r2SCAN run on BrCdCl2Cs [P4/mmm, tetragonal] finished: conduction-band effective mass = 0.24 m_e
r2SCAN run on Ca3P3STe2Y3 [Cm, monoclinic] (remark: doubtful) finished: conduction-band effective mass = 0.33 m_e
rVV10 run on AsNbO4 [P-1, triclinic], 2D sheet, 1 ML finished: conduction-band effective mass = 1.83 m_e
TASK run on CsRb3Mg4P4 [I4mm] finished: conduction-band effective mass = 0.43 m_e
mTASK run on ordered CdAs1.75P0.25 [P1, triclinic] finished: conduction-band effective mass = 0.24 m_e
r2SCAN run on ordered LaGaTeSe0.5S0.5 [Pm, monoclinic] (remark: doubtful) finished: conduction-band effective mass = 0.49 m_e
rev-vdW-DF2 run on GeSSe [P21/c, monoclinic] finished: conduction-band effective mass = 0.52 m_e
r2SCAN run on BaMgO7Si2Sr [P21, monoclinic] finished: conduction-band effective mass = 0.46 m_e
r2SCAN run on Be2HgZnTe2Se2 [Cm] finished: conduction-band effective mass = 0.16 m_e
HSE06+D3(BJ) run on In2SeS [Imm2], sheet, 1 layer finished: conduction-band effective mass = 0.22 m_e
mTASK run on Ca3MgS3O [Amm2] finished: conduction-band effective mass = 0.53 m_e
PBEsol run on Na4NiPtSe4 [Cm, monoclinic] finished: conduction-band effective mass = 0.66 m_e